{"compound": "Ca2Pt4SnSb3", "space_group": "P-4m2, no. 115", "system": "121Sb Mössbauer spectrum", "method": "r²SCAN", "mean isomer shift against InSb [mm/s]": 1.39}
{"compound": "AgSb4", "space_group": "P2_1/c, no. 14", "system": "121Sb Mössbauer spectrum", "method": "r2SCAN+rVV10", "mean isomer shift against InSb [mm/s]": -2.15}
{"compound": "CaMnSb3", "space_group": "Pbcm, no. 57", "system": "121Sb Mössbauer spectrum", "method": "r²SCAN", "mean isomer shift against InSb [mm/s]": -0.81}
{"compound": "Sr2Rh3PdSb4", "space_group": "P-4m2", "system": "121Sb Mössbauer spectrum", "method": "r²SCAN", "mean isomer shift against InSb [mm/s]": 1.43}
{"compound": "Pd12InSb3", "space_group": "P4/mmm, no. 123", "system": "121Sb Mössbauer spectrum", "method": "r²SCAN", "mean isomer shift against InSb [mm/s]": 0.47}
{"compound": "Ca8Sb5Te", "space_group": "I-4, no. 82", "system": "121Sb Mössbauer spectrum", "method": "r2SCAN+rVV10", "mean isomer shift against InSb [mm/s]": 1.25}
{"compound": "Ba2MnPt3Sb4", "space_group": "P-4m2, no. 115", "system": "121Sb Mössbauer spectrum", "method": "r2SCAN+rVV10", "mean isomer shift against InSb [mm/s]": 0.62}
{"compound": "La2TiPd4Sb3", "space_group": "P-4m2", "system": "121Sb Mössbauer spectrum", "method": "r²SCAN", "mean isomer shift against InSb [mm/s]": 2.09}
{"compound": "MnAuSb2", "space_group": "Pm, no. 6", "system": "121Sb Mössbauer spectrum", "method": "r²SCAN", "mean isomer shift against InSb [mm/s]": -1.82}
{"compound": "FeSb", "space_group": "Pmma", "system": "121Sb Mössbauer spectrum", "method": "r2SCAN+rVV10", "mean isomer shift against InSb [mm/s]": -2.36}
{"compound": "TaSbO5", "space_group": "P2_1/m, no. 11", "system": "121Sb Mössbauer spectrum", "method": "r²SCAN", "mean isomer shift against InSb [mm/s]": 7.58}
{"compound": "La2Ir3AgSb4", "space_group": "P-4m2, no. 115", "system": "121Sb Mössbauer spectrum", "method": "r²SCAN", "mean isomer shift against InSb [mm/s]": 2.03}
{"compound": "La2Rh4PtSb3", "space_group": "P-4m2, no. 115", "system": "121Sb Mössbauer spectrum", "method": "r²SCAN", "mean isomer shift against InSb [mm/s]": 1.62}
{"compound": "Ni12PtSb3", "space_group": "P4/mmm, no. 123", "system": "121Sb Mössbauer spectrum", "method": "r²SCAN", "mean isomer shift against InSb [mm/s]": 3.06}
{"compound": "In11Sb3O24", "space_group": "P1", "system": "121Sb Mössbauer spectrum", "method": "r²SCAN", "mean isomer shift against InSb [mm/s]": 7.75}
{"compound": "NiSb2Se4", "space_group": "C2/m, no. 12", "system": "121Sb Mössbauer spectrum", "method": "r2SCAN+rVV10", "mean isomer shift against InSb [mm/s]": -5.83}
{"compound": "Sc3ZrC2Sb2", "space_group": "P3m1, no. 156", "system": "121Sb Mössbauer spectrum", "method": "r²SCAN", "mean isomer shift against InSb [mm/s]": -0.41}
{"compound": "MnV3Sb2(PO4)6", "space_group": "P1, no. 1", "system": "121Sb Mössbauer spectrum", "method": "r²SCAN", "mean isomer shift against InSb [mm/s]": -7.41}
{"compound": "Fr2Al2Sb3", "space_group": "C2/m, no. 12", "system": "121Sb Mössbauer spectrum", "method": "r2SCAN+rVV10", "mean isomer shift against InSb [mm/s]": 0.19}
{"compound": "BaAgSb", "space_group": "R3m", "system": "121Sb Mössbauer spectrum", "method": "r2SCAN+rVV10", "mean isomer shift against InSb [mm/s]": 1.22}
{"compound": "La4FeSb2Se10", "space_group": "Pbcm, no. 57", "system": "121Sb Mössbauer spectrum", "method": "r2SCAN+rVV10", "mean isomer shift against InSb [mm/s]": -4.32}
{"compound": "weissbergite (TlSbS2)", "space_group": "P-1", "system": "121Sb Mössbauer spectrum", "method": "r2SCAN+rVV10", "mean isomer shift against InSb [mm/s]": -4.26}
{"compound": "YPd2Sb2", "space_group": "P4/nmm, no. 129", "system": "121Sb Mössbauer spectrum", "method": "r²SCAN", "mean isomer shift against InSb [mm/s]": 0.58}
{"compound": "ScNiSb2", "space_group": "P4/nmm, no. 129", "system": "121Sb Mössbauer spectrum", "method": "r²SCAN", "mean isomer shift against InSb [mm/s]": -0.10}
{"compound": "Ba3In2Sb4", "space_group": "Pnnm, no. 58", "system": "121Sb Mössbauer spectrum", "method": "r2SCAN+rVV10", "mean isomer shift against InSb [mm/s]": 0.43}
{"compound": "Hf5Sb3", "space_group": "Pnma", "system": "121Sb Mössbauer spectrum", "method": "r²SCAN", "mean isomer shift against InSb [mm/s]": 2.39}
{"compound": "LaSb3O9", "space_group": "Cmcm", "system": "121Sb Mössbauer spectrum", "method": "r²SCAN", "mean isomer shift against InSb [mm/s]": 8.41}
{"compound": "La2RhPd4Sb3", "space_group": "P-4m2", "system": "121Sb Mössbauer spectrum", "method": "r²SCAN", "mean isomer shift against InSb [mm/s]": 1.63}
{"compound": "Sr2MnRh3Sb4", "space_group": "P-4m2, no. 115", "system": "121Sb Mössbauer spectrum", "method": "r²SCAN", "mean isomer shift against InSb [mm/s]": 1.53}
{"compound": "Ba4Sb4Se11", "space_group": "Pnnm, no. 58", "system": "121Sb Mössbauer spectrum", "method": "r2SCAN+rVV10", "mean isomer shift against InSb [mm/s]": -4.56}
{"compound": "Ba3Cu2Sb4", "space_group": "C2/m, no. 12", "system": "121Sb Mössbauer spectrum", "method": "r2SCAN+rVV10", "mean isomer shift against InSb [mm/s]": 0.48}
{"compound": "BaPdAgSb2", "space_group": "P4/nmm, no. 129", "system": "121Sb Mössbauer spectrum", "method": "r2SCAN+rVV10", "mean isomer shift against InSb [mm/s]": -0.23}